Simulation summary

bare NiSi(010), in the setting Pnma, whose b is the shortest axis, surface Ni atom (bonded to 4 Si, and to Cl of the adsorbate; 0.2 Å above the adsorbate-free surface's top heavy atom) beside intact adsorbed TiCl4, coverage 0.89 per nm² by PBEsol ΔSCF on r²SCAN+rVV10 geometries (remark: its lab check passed, but had no case like this; the thin slab distorts; the surface is metastable, as it has a lower form; may be in another magnetic state; at best metastable, as a reacted form is lower) -> Ni 2p3/2 chemical shift referenced to the substrate's own Ni 2p3/2 line -0.70 eV